When the reaction O-SiH2(NHtBu)* + H2O → O-SiH2(OH)* + tBuNH2 (co-reactant's ligand exchange; following O-H* + SiH2(NHtBu)2 → O-SiH2(NHtBu)* + tBuNH2; the grafted Si is bonded to two O of the surface) on hydroxylated m-HfO2(-111) (2.3 terminal OH nm⁻², 2.3 bridging OH nm⁻²) (1.31 nm² simulation cell) is calculated with r²SCAN+rVV10 (remark: this method missed its lab check on barriers; a higher saddle may lie on the way; the barrier may be largely the molecule's release from another site), the energy barrier measured from the adsorbed state is 2.02 eV and the ΔETS with reactants at infinite separation as reference is 0.62 eV.
We ran ωB97M-V//r²SCAN+rVV10 on the reaction O-H* + O-Ni(C5H5)* → (O)2Ni* + CpH (later ligand exchange; following O-H* + NiCp2 → O-Ni(C5H5)* + CpH; the grafted Ni is bonded to one O and one OH of the surface) on amorphous SiO2 with an areal OH density of 4.1 groups/nm² (1.45 nm² simulation cell) (remark: r2SCAN+rVV10 missed its lab check on barriers; a higher saddle may lie on the way; a lower path may exist; one patch of a glass that a learned potential made) and found that its barrier height is 1.38 eV, its backward barrier from the adsorbed products is 0.65 eV and its energetic span δE, max(Ej − Ei) with state j after state i, desorption included is 1.94 eV.
We ran r²SCAN+rVV10 on the reaction O-SnCl3* + H2O → O-SnCl2(OH)* + HCl (co-reactant's ligand exchange; following O-H* + SnCl4 → O-SnCl3* + HCl; the grafted Sn is bonded to one O and one OH of the surface) on hydroxylated rutile SnO2(110) with 4.7 terminal OH and 4.7 μ-OH per nm² (1.29 nm² simulation cell) (remark: this method missed its lab check on barriers; sensitive to the slab's thickness) and found that its energy barrier measured from the adsorbed state is 1.08 eV, its ΔETS with reactants at infinite separation as reference is 0.28 eV, its backward barrier from the adsorbed products is 0.17 eV and its energetic span δE, max(Ej − Ei) with state j after state i, desorption included is 1.31 eV.
When the etch step (*Br)(*SH)2ZnBr → the surface without it + ZnBr2(g) (ZnBr2 leaving; once the site has reacted with 2 HBr) on bare zinc-blende ZnS(110) (1.22 nm² cell) is calculated with r²SCAN+rVV10 (remark: not checked against measurements; no saddle was found), the activation energy barrier is 1.26 eV.
We ran ωB97M-V//r²SCAN+rVV10 on the reaction N-H* + VO(OiPr)3 → N-VO(OiPr)2* + iPrOH (first ligand exchange) on (0001) surface of β-Si3N4 covered by 6.0 NH2 and 6.0 NH per nm² (1.50 nm² simulation cell) (remark: r2SCAN+rVV10 missed its lab check on barriers) and found that its energy barrier measured from the adsorbed state is 1.17 eV, its ΔETS with reactants at infinite separation as reference is 0.20 eV, its backward barrier from the adsorbed products is 0.87 eV and its energetic span δE, max(Ej − Ei) with state j after state i, desorption included is 1.17 eV.
We ran ωB97M-V//r²SCAN+rVV10 on the ligand transfer F* + AlCl(CH3)2 → Cl* + AlF(CH3)2, which hands Cl to a top In atom (originally bonded to 6 F; already with 1 Cl in place of as many F) on InF3 surface with (01-12) orientation (in-plane supercell area: 1.17 nm2) (remark: r2SCAN+rVV10 missed its lab check on barriers; a barrierless path may exist; a higher saddle may lie on the way; a lower path may exist; other bonds change too; the barrier may be largely the molecule's release from another site) and found that its energy barrier from the adsorbed state is 1.16 eV, its saddle-point energy relative to the separated reactants is -0.95 eV and its backward barrier from the adsorbed product state is 1.50 eV.
We ran r²SCAN+rVV10 on the reaction In(CH3)3(g) → In(CH3)2* + CH3* (dissociative adsorption; In(CH3)2 goes to the As atom and CH3 to the In atom) at two bonded surface atoms (bare In and bare As) on clean InAs (110) facet (1.57 nm² simulation cell) (remark: this method missed its lab check on barriers; no saddle was found; the barrier from the intact adsorbed state is unknown) and found that its activation barrier relative to the start of the reaction pathway is 0.00 eV.
We ran RPBE//r²SCAN+rVV10 on the etch step (*Si)(*SiH)2SiBr + Br(g) → (*SiH)2SiBr2 + *Si• (Br• breaking the Si-Si back bond) on Si(110) with one H on each top Si atom (in-plane supercell area: 1.25 nm2) (remark: r2SCAN+rVV10 missed its lab check on barriers; a barrierless path may exist; a lower path may exist; semilocal DFT tends to lower or remove radicals' barriers; the etchant has already bound at the start; the saddle may be that of another motion) and found that its forward barrier measured from an intermediate is 0.31 eV.
We ran rev-vdW-DF2//r²SCAN+rVV10 on the etch step (*Ge)(*GeH)Ge(OH)2 + H2O(g) + H2O(g) → (*Ge)Ge(OH)3 + *GeH2 + H2O(g) (H2O breaking the Ge-Ge chain bond, with a second H2O as the proton's relay; once the site has reacted with 1 H2O) on H-terminated Ge(110) (one H per surface Ge atom) (lateral cell size: 1.36 nm²) (remark: r2SCAN+rVV10 missed its lab check on barriers; a higher saddle may lie on the way; the saddle covers only a later part of the step) and found that its activation energy Ea with respect to the adsorbed reactant state is 1.74 eV and its saddle-point energy relative to the separated-reactant asymptote is 0.79 eV.
We ran rev-vdW-DF2//r²SCAN+rVV10 on the etch step (*Ge)(*Si)(*SiH)Ge(OH) + H2O(g) + H2O(g) → (*Si)(*SiH)Ge(OH)2 + *GeH + H2O(g) (H2O breaking the Ge-Ge back bond, with a second H2O as the proton's relay) on Si0.5Ge0.5(100)-(2×1):H (one H per dimer atom) (initial d(Ge–O) = 1.81 Å, d(Ge–Si) = 2.40 and 2.47 Å, d(Ge–Ge) = 2.45 Å at the reacting Ge, cleaved bond 2.45 Å, cell area 1.22 nm²) (remark: r2SCAN+rVV10 missed its lab check on barriers; one random arrangement of the alloy) and found that its activation energy Ea with respect to the adsorbed reactant state is 1.93 eV, its saddle-point energy relative to the separated-reactant asymptote is 1.02 eV and its backward barrier from the surface-bound products is 0.89 eV.
We ran HSE06-D3(BJ)//r²SCAN+rVV10 on the reaction GeH4(g) + H* → GeH3* + H2(g) (exchange with a surface group; the molecule's Ge atom gives one of its own H atoms to the leaving group, and takes the surface's) at a surface N atom on AlN (000-1) surface, H-covered (H atop 3 of 4 outermost atoms, 1.00 nm² lateral cell) (remark: not checked against measurements; a lower path may exist) and found that its Ea, measured from an intermediate is 3.18 eV, its saddle-point energy relative to the reactant asymptote is 2.45 eV and its backward activation energy from the adsorbed product complex is 2.65 eV.
When the reaction P=O + HCl → P(Cl)-OH of one molecule with one P=O bond in borophosphosilicate glass with three B and two P to 14 Si (modelled as Si28B6P4O75) (at the bond with the lowest transition state found) is calculated with rev-vdW-DF2 on r²SCAN+rVV10 geometries (remark: barely checked against measurements; the glass is a bond-switching model; probably about 0.2 eV too low, to judge by coupled cluster on molecules; the molecule may have easier ways to react), the reaction barrier measured from the molecule's most stable state beside the bond is 1.02 eV.